compound; space group; system; functional; remark; result
Nb2Mo2S5Se3; P3m1; +2.4% biaxial (0001) strain at constant perpendicular cell length; PBE+D3(BJ); doubtful; density of states within about 0.4 eV of the Fermi energy 0.384 states/eV per atom
ThCo3; R-3m; +0.5% biaxial strain in the (0001) plane; optB88-vdW; -; "density of states within about 0.4 eV of the Fermi energy 1.471 states/eV per atom; electron spin polarization in an energy window around EF -9.03 %; highest spin moment of any atom 0.365 μ_B"
Ti2TaMoAl12; P4/mmm; -; GGA-PBEsol; -; density of states within about 0.4 eV of the Fermi energy 0.349 states/eV per atom
RuCo4Si10; Immm; +0.75% biaxial strain in the (001) plane; LDA; -; density of states within about 0.4 eV of the Fermi energy 0.430 states/eV per atom
Ru2Ni6GeSi3; Pm; -; GGA-PBEsol; -; density of states within about 0.4 eV of the Fermi energy 0.631 states/eV per atom
ZnGe2O3; P4/nmm; -; vdW-DF2; -; density of states within about 0.4 eV of the Fermi energy 0.104 states/eV per atom
Sn2GeSi; Cm; uniaxially strained by +0.8% along [100]; LDA; -; density of states within about 0.4 eV of the Fermi energy 0.070 states/eV per atom
TaNb3V2N6; P3m1; -0.75% (0001) biaxial strain; SCAN; -; density of states within about 0.4 eV of the Fermi energy 0.136 states/eV per atom